[DD-PBE0 on HSE06 geometries] ordered Hf0.5Zr0.5O2 in Pc, hafnium-site lanthanum complexed with zirconium-site yttrium, polar orthorhombic phase, Hf and Zr in alternate (001) planes, charge -1, spin 1/2, about C1 symmetry, nucleus: La with 8 O at 2.22 to 3.07 Å, part of the defect, 4.71 Å from the atom with the most spin (remark: this charge is never the stable one; the defect's images may have set the spin's place): Voronoi atomic spin population ρ = 0.010 electrons
[r2SCAN on HSE06 geometries] hexagonal La2O3 in P-3m1, N on O's site next to Si on La's site, charge +3, spin 1/2, on the O site with 4 La at a mean 2.39 Å, about C1 symmetry, nucleus: La with 7 O at 2.30 to 2.86 Å, 3.63 Å from the atom with the most spin: Voronoi atomic spin population ρ = 0.004 electrons